Calculated properties

A Sc_Hf center (next to 6 Au and 4 Rh) in tetragonal Au3 Hf2 Rh1 (space group P4mm, No. 99) (1 in every 8 substituted) was studied in DFT-LDA, where its density of states within about 0.4 eV of the Fermi level equals 0.459 states/eV per atom.
Within v2-sregTM, a neutral Mn-on-Al antisite (site 1 of 3) in MnAl5 (space group P6322) (36-atom cell) is found to have a density of states within about 0.4 eV of the Fermi level of 0.409 states/eV per atom, a spin polarisation near the Fermi level of 6.72 %, a net spin moment of the cell of 8.677 μB and a largest spin moment on one atom of 2.741 μB.
InNiO3 (space group Pnma) was studied in DFT (PBEsol), where its density of states within about 0.4 eV of the Fermi level equals 0.325 states/eV per atom, its spin polarisation near the Fermi level equals 6.18 % and its largest spin moment on one atom equals 0.531 μB.
monoclinic As1 Bi1 Rh2 (space group P2₁/c, No. 14) was studied in DFT (PBEsol), where its density of states within about 0.4 eV of the Fermi level equals 0.544 states/eV per atom, its shear modulus (Hill average) equals 40.06 GPa, its Young's modulus (Hill average) equals 108.9 GPa, its Poisson's ratio (Hill average) equals 0.359, its longitudinal speed of sound in a polycrystal equals 4.027 km/s and its transverse speed of sound in a polycrystal equals 1.887 km/s.
Sn substituting for Ga in Sr3Ir4Ga4 (space group I-42m) (1 in 12) was studied in DFT (PBEsol), where its density of states within about 0.4 eV of the Fermi level equals 0.557 states/eV per atom.
Within PBEsol+SOC, tetragonal Ga5 Ir1 U1 (space group P4/mmm, No. 123) is found to have a density of states within about 0.4 eV of the Fermi level of 0.821 states/eV per atom.
trigonal Al1 Lu1 Pd1 (space group P31m, No. 157) was studied in r2SCAN+rVV10, where its density of states within about 0.4 eV of the Fermi level equals 0.578 states/eV per atom.
Within r2SCAN meta-GGA, a v_Au× center (8-fold site) in monoclinic Au3 Ba1 Si1 (space group C2/m, No. 12) (simulation box of 30 atoms) is found to have a density of states within about 0.4 eV of the Fermi level of 0.350 states/eV per atom.
Ag substituting for Cu in CuAl6 (space group I4/mmm) (1 in 5) was studied in SOGGA11, where its density of states within about 0.4 eV of the Fermi level equals 0.356 states/eV per atom.
A Sn_Fe center in cubic Al3 Fe2 Si1 (space group Fd3̄m, No. 227) (1 in every 8 substituted) was studied in DFT (PBEsol), where its density of states within about 0.4 eV of the Fermi level equals 0.512 states/eV per atom.
Within DFT (PBEsol), tetragonal Co1 Ni2 Pt2 (space group I4mm, No. 107) is found to have a density of states within about 0.4 eV of the Fermi level of 1.343 states/eV per atom, a spin polarisation near the Fermi level of -44.93 % and a largest spin moment on one atom of 1.863 μB.
An In_Mg center in tetragonal Mg1 Ti2 Zr3 (space group P4/mmm, No. 123) (1 in every 4 substituted) was studied in r2SCAN+rVV10, where its density of states within about 0.4 eV of the Fermi level equals 1.050 states/eV per atom.
Within DFT-LDA, trigonal Co5 Ir1 Ru4 (space group P3m1, No. 156) is found to have a density of states within about 0.4 eV of the Fermi level of 1.089 states/eV per atom, a spin polarisation near the Fermi level of -14.87 % and a largest spin moment on one atom of 1.559 μB.
HfTiNbTe6 (space group Cm) was studied in r2SCAN+rVV10, where its density of states within about 0.4 eV of the Fermi level equals 0.503 states/eV per atom.
Within DFT-LDA, Sc substituting for Ta (site 2 of 2) in TaSi2C3 (space group Cm) (1 in 6) is found to have a density of states within about 0.4 eV of the Fermi level of 0.231 states/eV per atom.
Within DFT (PBEsol), Co substituting for Fe (next to 8 Fe and 4 Ni) in MnFe6Pt2Ni (space group P4mm) (3.33% Co) (remark: doubtful) is found to have a density of states within about 0.4 eV of the Fermi level of 1.044 states/eV per atom, a spin polarisation near the Fermi level of -23.11 %, a net spin moment of the cell of 79.06 μB and a largest spin moment on one atom of 2.890 μB.
Within r2SCAN meta-GGA, rhombohedral Cr2 Hf2 N5 Nb1 (space group R3m, No. 160) is found to have a density of states within about 0.4 eV of the Fermi level of 0.302 states/eV per atom, a spin polarisation near the Fermi level of 16.75 % and a largest spin moment on one atom of 2.604 μB.
Within GAM, a Cᵢ× center in monoclinic C3 N2 Zr8 (space group C2/m, No. 12) (simulation box of 26 atoms) is found to have a density of states within about 0.4 eV of the Fermi level of 0.336 states/eV per atom.
Within DFT (PBEsol), monoclinic ordered W₀.₅Mo₀.₅Ge₀.₂₅Si₁.₇₅ (space group Cm, No. 8) is found to have a density of states within about 0.4 eV of the Fermi level of 0.138 states/eV per atom.
Within r2SCAN meta-GGA, hexagonal Hf5 Te6 Ti1 (space group P6̄2m, No. 189) is found to have a density of states within about 0.4 eV of the Fermi level of 0.250 states/eV per atom and an energy of mixing from TiTe and HfTe in the P-6m2 structure of 4.028 meV/atom.
A v_Ti× center in hexagonal Al2 Ti1 (space group P6₃/mmc, No. 194) (simulation box of 36 atoms) was studied in HSEsol, where its density of states within about 0.4 eV of the Fermi level equals 0.337 states/eV per atom.
Within r2SCAN meta-GGA, a neutral Cu vacancy in Ir4NiCuGa2 (space group P4/mmm) (32-atom cell) is found to have a density of states within about 0.4 eV of the Fermi level of 0.639 states/eV per atom, a spin polarisation near the Fermi level of -11.76 %, a net spin moment of the cell of 8.509 μB and a largest spin moment on one atom of 1.133 μB.
A neutral Al vacancy in TaPt6Al (space group P4/mmm) (32-atom cell) was studied in HSE06 hybrid DFT, where its density of states within about 0.4 eV of the Fermi level equals 0.341 states/eV per atom.
A neutral Sn vacancy in Nb2CuSn (space group P4/mmm) (32-atom cell) was studied in HISS, where its density of states within about 0.4 eV of the Fermi level equals 0.386 states/eV per atom.
A Te_P center in orthorhombic Au1 P1 Sr1 (space group Pmmm, No. 47) (dopant: Te, 12.5%) was studied in DFT (PBEsol), where its density of states within about 0.4 eV of the Fermi level equals 0.241 states/eV per atom.
Within DFT (PBEsol), a neutral Al interstitial in La14InAl (space group P4/mmm) (32-atom cell) is found to have a density of states within about 0.4 eV of the Fermi level of 1.310 states/eV per atom.
A Hf_Ti center (16-fold site) in η-Ti₄Ni₂O (1 in every 16 substituted) was studied in HSE06 hybrid DFT, where its density of states within about 0.4 eV of the Fermi level equals 0.346 states/eV per atom, its spin polarisation near the Fermi level equals 21.96 %, its net spin moment of the cell equals 13.26 μB and its largest spin moment on one atom equals 0.614 μB.
tetragonal C1 Co1 Cu1 La2 (space group P4/mmm, No. 123) was studied in HSE06 hybrid DFT, where its density of states within about 0.4 eV of the Fermi level equals 0.407 states/eV per atom.
Within HSE06 hybrid DFT, monoclinic Al7 Ba3 Mg2 (space group C2/m, No. 12) is found to have a density of states within about 0.4 eV of the Fermi level of 0.377 states/eV per atom.
Within OFR2, L12-ordered Au₃Cu is found to have a density of states within about 0.4 eV of the Fermi level of 0.295 states/eV per atom.
Within DFT (PBEsol), monoclinic In1 O2 Sn1 (space group C2/m, No. 12) is found to have a density of states within about 0.4 eV of the Fermi level of 0.139 states/eV per atom, a shear modulus (Hill average) of 43.98 GPa, a Young's modulus (Hill average) of 117.0 GPa, a Poisson's ratio (Hill average) of 0.330, a longitudinal speed of sound in a polycrystal of 4.977 km/s and a transverse speed of sound in a polycrystal of 2.507 km/s.
Bi substituting for Sn (next to 4 Ge) in Sn2Ge3 (space group C2/c) (1 in 12) was studied in optPBE-vdW, where its density of states within about 0.4 eV of the Fermi level equals 0.171 states/eV per atom.